Calculated properties

cubic Gd2Ge2O7 in Fd-3m, 600 K by r2SCAN => median free path (heat carriers) 18 nm, median speed (heat carriers) 3.3 km/s, median lifetime (heat carriers) 4.4 ps